HSE06 on r2SCAN geometries predicts that an O atom (bonded to 3 In and 1 Ga; to 2 In and 1 Ga without the defect; 2.62 Å from the defect) at an O vacancy holding two H (charge +2; as one H on metal and a hydroxyl; the missing O was bonded to 3 In and 1 Zn; nearest metals In at 2.0 Å, In at 2.3 Å, In at 2.4 Å, Zn at 2.4 Å and Zn at 3.0 Å) in amorphous InGaZnO4 (remark: such values missed their lab check; a learned potential made the glass) has a C_Q (e²qQ/h) of ¹⁷O of 2.62 MHz.